DFT results

When the gas-phase dissociative ionization e⁻ + AlH2(tBu) → AlH2⁺ + tBu + 2 e⁻ is calculated with CCSD(T)//ωB97X-D3(BJ) (remark: not checked against measurements), the thermodynamic energy threshold E_thr at 0 K is 10.05 eV.
When AlH2(Me-amd)* → AlH2* + Me-amd* on NiAl(110) (Al/Ni termination) (Me-amd: N,N'-dimethylacetamidinate) is calculated with RPBE//rev-vdW-DF2 (remark: this method puts whole depositions too far uphill), the ΔEr (each adsorbed species calculated separately) is 1.04 eV.